| Compound | Space group | Case | Functional | Remark | Result | expt. |
|---|---|---|---|---|---|---|
| Au2VNb2(001) | I4/mmm, tetragonal | 15.2 Å film | HSE06 | - | near-Fermi-level density of states (DOS, window half-width ≈ 0.2 eV) 0.594 states/eV per atom | - |
| ZrSe3 | P21/m, monoclinic | - | HSEsol | - | calculated band-gap energy 1.1 eV | optical gap 1.25 eV (ZrSe3 type) |
| GaIn5TeSe5 | Cm, monoclinic | - | rVV10 | - | bulk modulus K 27 GPa | - |
| FePdOTe(101) | P4/nmm, tetragonal | 10.5 Å film | PBEsol | doubtful: the cells may differ in a second way, such as a distortion that only some of them made, so their differences needn't come from the stated change | near-Fermi-level density of states (DOS, window half-width ≈ 0.2 eV) 0.766 states/eV per atom; spin polarisation of the electronic states near the Fermi level -49.87 %; highest spin moment of any atom 3.309 Bohr magnetons | - |
| ScHfN2 | P4/mmm | (110) surface, 6.7 Å film | r2SCAN+D3(BJ)+SOC | - | electron work function 1.9 eV | - |
| Pb2AlTaO6 | R-3 | neutral O vacancy, 40-atom cell, from the pure elements | BLYP | doubtful: it includes the strain energy of another functional's geometry | formation enthalpy 5.6 eV | - |
| MoVNb2 | F-43m, cubic | neutral vanadium-on-Nb antisite defect (next to 4 Mo and 4 Nb), 32-atom cell, from the pure elements | vdW-DF-C09 | doubtful: it includes the strain energy of another functional's geometry | formation enthalpy 0.1 eV | - |
| La6GaSn2 | P-62m | - | PBEsol | - | lowest Γ-point phonon frequency excluding acoustic modes (imaginary reported as negative) 56.12 cm^-1 | - |
| Ag3CuO2 | R-3m | F substituting for O, 1 in 8 | HSE06 | - | calculated largest energy gap near the Fermi level 0.987 eV; calculated E_LUMO − E_HOMO 0.000 eV | - |
| IrTi3O | Cmcm, orthorhombic | Pb substituting for Ir (PbIr), 1 in 6 | HSE06 | - | near-Fermi-level density of states (DOS, window half-width ≈ 0.4 eV) 0.454 states/eV per atom | - |
| ScAu4 | I4/m | (001) surface, 6.0 Å film | HSE03 | - | electron work function 4.2 eV | - |
| CdZn2Te3(100) | Cmc21, orthorhombic | 6.6 Å film | HSE06 | - | VBM depth below vacuum 6.1 eV | - |
| YBO2Se(100) | Cmc21, orthorhombic | 8.4 Å film | HSE06 | - | VBM depth below vacuum 5.6 eV | - |
| B2 GaCo | Pm-3m, cubic | Ir substituting for Co (IrCo), 1 in 16 | PBEsol | doubtful | total spin magnetic moment of the cell 0.996 Bohr magnetons | - |
| AlLa3O6 | Cmc21, orthorhombic | P substituting for O (PO) (site 3 of 4), 1 in 24 | HSE06 | - | calculated largest energy gap near the Fermi level 2.461 eV; calculated E_LUMO − E_HOMO 1.629 eV; total spin magnetic moment of the cell 1 Bohr magnetons; highest spin moment of any atom 0.415 Bohr magnetons | - |
| ZnCN2 | I-42d | (110) surface, 12.4 Å film | HSE06 | - | mean nearest-neighbour distance 1.399 Å; slab thickness between the outermost nuclei 11.04 Å; minimum nearest-neighbour distance 1.184 Å | - |
| Co4Y2Si3P | P4mm, tetragonal | - | PBEsol | - | near-Fermi-level density of states (DOS, window half-width ≈ 0.4 eV) 0.644 states/eV per atom; spin polarisation of the electronic states near the Fermi level 6.68 %; highest spin moment of any atom 0.278 Bohr magnetons | - |
| CrNbN | P4/nmm, tetragonal | neutral Nb vacancy defect (VNb), 24-atom cell | PBEsol+DMFT | - | maximum dynamically screened moment of a d shell in the paramagnetic state 0.319 Bohr magnetons; maximum short-time (τ = 0) d-shell moment 2.012 Bohr magnetons | - |
| YTiNbIr2 | I-4m2 | (100) surface, 8.6 Å film | r2SCAN | - | electron work function 4.0 eV | - |
| PdCs2H2(001) | Pnnm, orthorhombic | 10.8 Å film | HSE06 | - | calculated band-gap energy 2.3 eV | - |
| Th3P4-type Zr3N4 | - | - | PBEsol+SOC | - | calculated largest energy gap near the Fermi level 0.584 eV; calculated E_LUMO − E_HOMO 0.584 eV | band gap 1.6 eV (cubic Th3P4 type, direct; spectroscopy combined with theory, soft X-ray spectroscopy) |
| SrB2C2 | - | (100)-oriented film, about 8 Å thick ({110} on the underlying tetragonal axes), with P for the outermost B | PBEsol | - | near-Fermi-level density of states (DOS, window half-width ≈ 0.2 eV) 0.195 states/eV per atom | - |
| ZrNb2VN4 | Pmm2 | Ti substituting for Nb (site 1 of 2), 1 in 8 | HSE06 | - | near-Fermi-level density of states (DOS, window half-width ≈ 0.4 eV) 0.307 states/eV per atom | - |
| In3CuAg3(10-10) | P63/mmc, hexagonal | 14.4 Å film | r2SCAN | - | electron work function 4.1 eV | - |